CAM-B3LYP run on Rb2PoBr6 (No. 87), neutral Br monovacancy (3-fold site), 36 atoms per supercell finished: calculated gap between filled and empty levels = 4.381 eV, net spin moment of the cell = 1 μB, largest spin moment on one atom = 0.372 μB